Q: What does RPBE give for a (0001)-oriented surface of Rh4PbO8 (R-3m)?
A: The RPBE-calculated oxygen adsorption energy ΔE_O* is 2.99 eV, the RPBE-calculated chlorine adsorption energy ΔE_Cl* is -0.26 eV and the RPBE adsorption energy difference E_ads(O) − E_ads(Cl) is 3.25 eV.

Task: estimate the RPBE result for a (112)-oriented surface of RhNiCeAs2 (P4/nmm).
Answer: RPBE-calculated oxygen adsorption energy ΔE_O* -0.37 eV, ΔE_ads(CO) at the RPBE level -1.38 eV and ΔE_O* − ΔE_CO* from RPBE 1.02 eV

Task: estimate the RPBE result for a (0001)-oriented surface of Cu8Ni10O (P-3m1) (slab: large).
Answer: RPBE-calculated oxygen adsorption energy ΔE_O* 2.23 eV, ΔE_ads(OH) at the RPBE level 1.13 eV and ΔE_O* − ΔE_OH* from RPBE 1.10 eV

Q: What does RPBE give for a (010)-oriented surface of Cu2GeSe2S (Imm2)?
A: The RPBE-calculated oxygen adsorption energy ΔE_O* is 2.13 eV, the ΔE_ads(OOH) at the RPBE level is 4.40 eV and the ΔE_O* − ΔE_OOH* from RPBE is -2.27 eV.

Q: What does RPBE give for a (101)-oriented surface of MnP-type molybdenum monoarsenide?
A: The RPBE-calculated oxygen adsorption energy ΔE_O* is -0.36 eV, the RPBE-calculated nitrogen adsorption energy ΔE_N* is -0.12 eV and the RPBE adsorption energy difference E_ads(N) − E_ads(O) is 0.24 eV.

Q: What does RPBE give for a (11-20)-oriented surface of Ga14Zn6Cu31 (R3m) (remark: relaxed again to a volume 8% larger than its try's)?
A: The RPBE-calculated oxygen adsorption energy ΔE_O* is 0.35 eV, the ΔE_ads(CO) at the RPBE level is -0.73 eV and the ΔE_O* − ΔE_CO* from RPBE is 1.08 eV.

Task: estimate the RPBE result for Ga2IrHf6 (P-62m) (remark: −3.04 eV on another face).
Answer: RPBE-calculated oxygen adsorption energy ΔE_O* -3.49 eV

Task: estimate the RPBE result for a (110)-oriented surface of PtFe7 (Im-3m).
Answer: RPBE-calculated oxygen adsorption energy ΔE_O* -0.77 eV